Computed values

amorphous hydrogenated carbon (a-C:H) containing 36 at.% hydrogen (C96H54 model), reaction C=C + HCl → C(Cl)-CH of one molecule with one C=C bond, at one 1.32 Å bond picked as typical, with the attacked C bonded to 3 C, and the double bond's other C to 1 H and 2 C at angles of 117° and 122° to the bond, in the product / r²SCAN+rVV10 (remark: the glass is a bond-switching model) / Bader charge of the attacked C 0.12 e / Bader charge of the double bond's other C 0.03 e / Bader charge of the molecule's Cl -0.33 e / Bader charge of the transferred H 0.05 e